Compound; Case; Functional; Cu-N distance (reacting bond in the first reactant) [Å]; Cu-N Mayer bond order (reacting bond in the first reactant); Hirshfeld charge on the Cu in the first reactant [e]; H-Si distance (reacting bond in the second reactant) [Å]; H-Si Mayer bond order (reacting bond in the second reactant)
gas-phase silylation Cu(iPr-amd) + SiH2Cl2 → Cu(SiHCl2) + HiPr-amd; HiPr-amd: N,N'-diisopropylacetamidine, iPr-amd: N,N'-diisopropylacetamidinate; ωB97X-D3(BJ); 2.02; 0.97; 0.36; 1.47; 0.94